amorphous phase of In-Ga-Zn-O with 2:1:2 cation stoichiometry, In atom (neighbours O at 2.13, 2.13, 2.16, 2.21, 2.21 and 2.42 Å; nearest metal In at 3.16 Å; 4.59 Å from the defect) at an O vacancy (charge +1; the missing O was bonded to 1 In, 1 Ga and 1 Zn; nearest metals Zn at 1.8 Å, In at 1.9 Å, Ga at 2.4 Å, Zn at 3.0 Å and In at 3.3 Å); r²SCAN (remark: a learned potential made the glass; this form is never the stable one in HSE06); s-projected atomic spin population (PAW sphere) 0.002 electrons; p-orbital spin population in the atom's PAW sphere 0.001 electrons; d-projected spin population within the atomic PAW sphere 0.001 electrons
amorphous phase of In-Ga-Zn-O with 1:3:6 cation stoichiometry, H atom (neighbours In at 1.78 Å (which has 4 O), Zn at 1.89 Å (3 O); nearest O at 2.44 and 2.50 Å) at an O vacancy holding one H (charge 0; as H on metal; the missing O was bonded to 2 In, 1 Ga and 1 Zn; nearest metals In at 1.9 Å, Zn at 2.0 Å, Ga at 2.6 Å, In at 2.6 Å and Zn at 3.0 Å); HSE06 on r²SCAN geometries (remark: a learned potential made the glass; this form is never the stable one in HSE06); s-projected atomic spin population (PAW sphere) 0.003 electrons
amorphous phase of In-Ga-Zn-O with 5:1:3 cation stoichiometry, In atom (neighbours O at 2.06, 2.13 and 2.17 Å; nearest metal Zn at 2.71 Å; 2.14 Å from the defect) with the most spin in its sphere at an O vacancy holding one H (charge 0; as H on metal; the missing O was bonded to 2 In, 1 Ga and 1 Zn; nearest metals Ga at 2.0 Å, In at 2.1 Å, In at 2.2 Å, Zn at 2.4 Å and In at 3.4 Å); HSE06 on r²SCAN geometries (remark: a learned potential made the glass; this form is never the stable one in HSE06); s-projected atomic spin population (PAW sphere) 0.194 electrons; p-orbital spin population in the atom's PAW sphere 0.106 electrons; d-projected spin population within the atomic PAW sphere 0.000 electrons
amorphous In-Ga mixed oxide with a molar In-to-Ga ratio of 1:1, In atom (neighbours O at 2.11, 2.19, 2.21, 2.24, 2.28, 2.50 and 2.53 Å; nearest metal In at 3.10 Å; 5.0 Å from the defect) at an O vacancy holding two H (charge +1; as H2; the missing O was bonded to 1 In and 2 Ga; nearest metals Ga at 1.8 Å, In at 2.1 Å, Ga at 3.0 Å, Ga at 3.0 Å and Ga at 3.2 Å); HSE06 on r²SCAN geometries (remark: a learned potential made the glass; it may ionize in a larger cell; this form is never the stable one in HSE06); s-projected atomic spin population (PAW sphere) 0.006 electrons; p-orbital spin population in the atom's PAW sphere 0.002 electrons; d-projected spin population within the atomic PAW sphere 0.000 electrons